According to r2SCAN+rVV10, a bilayer of α-In2Se3-type In2Te3 (fourfold side up) on α-In2Se3-type In2Te3 (fourfold side down) sliding from AbBcA BaCcB to AbBcA CbAaC stacking (sites lettered from the bottom, anions in capitals) (remark: not checked against measurements) has a magnitude of the electrostatic potential drop across a lone α-In₂Se₃-type In₂Te₃ layer on this lattice of 1.005 V, a monolayer (1L) 2D stiffness C11 of 62.7 N/m and a monolayer (1L) 2D stiffness C12 of 24.2 N/m.